compound	space group	system	theory	remark	result
freestanding ZrO₂ membrane with (001) faces and 6 cation layers, derived from the tetragonal P42/nmc polymorph	-	nitrogen incorporated at both surfaces, 1 × (2 N replacing 3 O) per side in each 26 Å² surface cell, axes of the 3.6 × 3.6 × 5.2 Å cell	r2SCAN+rVV10	not checked against measurements; the bare film is only metastable; it may have no barrier to the lower form; only metastable	net energy cost per swap of 3 O in the bare film for 2 N, supplied by NH₃ with loss of H₂O (negative if downhill) 6.398 eV; ionization potential change ΔI compared with the bare slab (bulk valence band top to vacuum level, both faces averaged) -1.98 eV
cubic yttrium oxide	-	silicon substituting for yttrium, charge +2, spin 1/2, on the Y site with 6 O at a mean 2.28 Å, about C1 symmetry, nucleus: O with 1 Si at 1.68 Å and 3 Y at 2.48 to 2.78 Å, 2.75 Å from the atom with the most spin	r2SCAN on HSE06 geometries	-	¹⁷O quadrupole coupling constant -3.53 MHz; net spin within the atom's Voronoi cell 0.072 electrons
monolayer of GeSe isostructural with SnS	-	at +2% strain along the zigzag axis with the other axis held, in a form that is relaxed from a start with the two planes slid opposite ways, and the metals close together between the chalcogens, on the polar form's lattice	DFT-PBEsol	not checked against measurements; the gap closes, so it's sensitive to the k-mesh	energy relative to the polar phase 165.75 meV per 4-atom cell
niobium diboride	P6/mmm, #191	interstitial palladium (Pdᵢ) diffusion	DFT (r2SCAN)	not checked against measurements; the ideal crystal is unstable in this method	activation energy for migration within the (001) plane 3.69 eV; upper bound on the migration barrier for three-dimensional diffusion 3.78 eV; solution energy at the highest saddle point, relative to bulk Pd 10.48 eV; E_int − E_min, with E_int for the true interstitial and E_min for the lowest-energy form, on a host site 3.57 eV; interstitial migration energy Em along a path that never takes a substitutional site 0.13 eV
polar o-ZrO₂ with 6.25% of the cations replaced by In and 1.56% of the O sites left vacant as compensation	-	(111)-oriented film at 0% epitaxial strain, biaxial, one Zr₃₀In₂O₆₃ special quasirandom structure, uniform switching through the t-phase	DFT (r2SCAN)	not checked against measurements	energy barrier for polarization reversal 29.8 meV per formula unit; energy difference between the reversed and initial states at fixed dopant positions 0.8 meV per formula unit; spontaneous polarization Ps (half the switched charge along c) 47.7 μC/cm²
V_Si + 4 H near the Si₄O₅N₂/Si(001) interface	-	Si side of interface 1, d = 1.0 Å	hybrid DFT (HSE06)	one site in one model	net spin polarization N↑ − N↓ in charge state +2 0.00 μB
TiN	Fm-3m	adsorbed atomic Cu on the (100) surface, unreconstructed, with the step along [010], on the vicinal (501) surface with terraces 10.5 Å wide, one Cu per 8.4 Å of step, with Cu at the step, bonded to 1 N of the step's edge, 1 N of the step's foot, 1 Ti beneath the surface and 2 Ti of the step's edge	DFT-PBEsol	-	height relative to the unrelaxed step edge -0.22 angstrom; lateral position relative to the bulk-terminated step edge (lower-terrace side positive) 1.69 angstrom; d_min(Cu-N) 1.87 angstrom
amorphous-phase Ga₂O₃	-	O atom (neighbours Ga at 1.81 Å (which has 4 O), Ga at 1.91 Å (6 O), Ga at 1.95 Å (5 O)), sample 5, generated by quenching, no defect introduced, smeared by 1 eV, energy axis anchored to the peak position measured for ZnO	r2SCAN with a full core hole	such values missed their lab check; a learned potential made the glass	X-ray absorption onset E_onset at the O K edge (0.25 Mb criterion) 532.86 eV; E_centroid (O K-edge XAS, 528–548 eV) 539.25 eV; O K-edge XANES peak energy (peak 1 of 3) 535.0 eV; energy position of oxygen K-edge XANES peak 2 of 3 537.7 eV; oxygen K-edge NEXAFS peak position (3rd peak out of 3) 541.6 eV
clean Rh(111) surface after uptake of 8.0 I atoms/nm²	-	0.75 nm² supercell	r2SCAN+rVV10	r2SCAN+rVV10's magnetism here may be an artefact	mean Bader charge of added I bonded to 1 Rh -0.20 e; mean I-Rh bond length for added iodine bonded to 1 Rh 2.753 angstrom
Tl atom dissolved interstitially in amorphous Al₂O₃	-	+1 charge state, average over supercells	HSE06 on r2SCAN geometries	not checked against measurements; a learned potential made the glass; a lower path may be missing; the glass settles at the lowest site, which raises the barrier	migration barrier over 10 Å from the lowest-energy site 4.63 eV
amorphous-phase In₂O₃	-	O atom (neighbours In at 2.10 Å (which has 6 O), In at 2.24 Å (6 O), In at 2.31 Å (6 O), In at 2.31 Å (6 O)), sample 5, generated by quenching, no defect introduced, smeared by 1 eV, energy axis anchored to the peak position measured for ZnO	r2SCAN with half a core hole	such values missed their lab check; a learned potential made the glass	X-ray absorption onset E_onset at the O K edge (0.25 Mb criterion) 531.42 eV; E_centroid (O K-edge XAS, 528–548 eV) 538.17 eV; O K-edge XANES peak energy (peak 1 of 2) 533.6 eV; energy position of oxygen K-edge XANES peak 2 of 2 537.6 eV
clean GaAs(111)A-2×2	-	neutral Bi atom on As's site, 1.66 nm² cell	rev-vdW-DF2//r2SCAN+rVV10	r2SCAN+rVV10 missed its lab check	ΔE_seg(6→2, 4-fold site), negative = favourable -0.31 eV; energy change on moving the atom from the sixth atomic layer to a threefold second-layer site, negative if favourable -0.67 eV; fourth-layer segregation energy, referenced to the sixth layer, negative if favourable -0.10 eV
Si atom dissolved interstitially in amorphous Ni₆₀Nb₄₀	-	starting positions at the largest voids, after relaxation, mean over sites	DFT (r2SCAN)	this method missed its lab check; a learned potential made the glass; single hops understate the barrier to diffusion	minimum migration energy for one hop 1.41 eV
iridium cluster (3 atoms) on α-phase Al₂O₃(0001) (fluorinated, 15.3 μ-F per nm²)	-	lowest-energy flat-lying configuration	r2SCAN+rVV10	-	r_min(Ir-Ir) within the cluster 2.34 angstrom; shortest adsorbate–F(surface) distance 3.45 angstrom; net Bader charge of the cluster 0.07 e; cluster-projected net spin moment, Hirshfeld scheme 3.0 μB; E_adh, frozen free-cluster reference (positive = bound) 0.39 eV
amorphous Si₃N₄ slab bearing 4.3 NH₂ and 4.3 NH per square nanometer of surface	-	etch step (*N)2(*NH)Si(NH2) + HF(g) → (*N)2(*NH)SiF + NH3(g) (HF replacing NH2), at the Si atom initially coordinated to four N atoms at 1.71, 1.71, 1.81 and 1.85 Å, breaking the 1.71 Å bond, 1.16 nm² supercell	RPBE//r2SCAN+rVV10	not checked against measurements; a proton is already shared or passed in the adsorbed state; one patch of a glass that a learned potential made; one site of one small amorphous model; the surface is metastable, as it has a lower form	adsorption energy E_ads before reaction (negative = exothermic) -0.54 eV
OH₂-for-S substitution in a suspended 2H-MoS₂ monolayer	-	-	r2SCAN+rVV10	the same atoms are lower as another defect; a lower bound, as the guest's own compounds aren't counted; not checked against measurements	E_form (neutral), Mo-rich, O from O₂(g) and H from H₂(g) -0.98 eV; E_form (neutral), S-rich, O from O₂(g) and H from H₂(g) 0.40 eV